interface between ScNiGa₂ and diamond(110) / r2SCAN meta-GGA / interfacial energy per unit area (γ_int) 3.91 J m⁻²
interface between Ti₃Cu₄ and Ge(111) / r2SCAN meta-GGA / interfacial energy per unit area (γ_int) -0.28 J m⁻²
Rh2Si on Si(001), with segregated Ga / r2SCAN meta-GGA / interfacial energy per unit area (γ_int) 0.34 J m⁻²
interface between Mo₃Ga and CdZnTe₂(001) / r2SCAN meta-GGA / interfacial energy per unit area (γ_int) 1.72 J m⁻²
interface between VRh₃ and 6H-SiC(0001̄) / r2SCAN meta-GGA / interfacial energy per unit area (γ_int) 0.55 J m⁻²
YAu on ZnO(000-1) / r2SCAN meta-GGA / interfacial energy per unit area (γ_int) -3.98 J m⁻²
ZrSi2 on N-terminated diamond(110) / r2SCAN meta-GGA / interfacial energy per unit area (γ_int) 4.50 J m⁻²
interface between V₂B₃ and Ga₂AsSb(001) / r2SCAN meta-GGA / interfacial energy per unit area (γ_int) 1.87 J m⁻²
RuO2 on AlGaAs2(001) / r2SCAN meta-GGA / interfacial energy per unit area (γ_int) -4.07 J m⁻²
interface between Cd and BeTe(110) / r2SCAN meta-GGA / interfacial energy per unit area (γ_int) 0.21 J m⁻²
interface between Mo₃Si and AlP(110) / r2SCAN meta-GGA / interfacial energy per unit area (γ_int) 1.55 J m⁻²
CuTe on Si(001) / r2SCAN meta-GGA / interfacial energy per unit area (γ_int) 0.18 J m⁻²